Computed values

## rhombohedral Be2Zn3S3Te2 (R3m, No. 160), +1.8% shear strain between [0001] and [1-100]
hybrid DFT (HSE06) results
electron effective mass m*: 0.23 mₑ